Q: What does DFT-HSE06 give for the (100) surface of FeRh2Ge (space group I4/mmm) (4.0 Å film)?
A: The magnetic moment per atom is 1.14 μB per atom.

Q: What does rVV10 give for a neutral Se-site vacancy (site 8 of 8) in In7GaSe8 (space group P3m1) (vs. pure elements, 48 atoms/cell)?
A: The ΔE_f is 2.13 eV.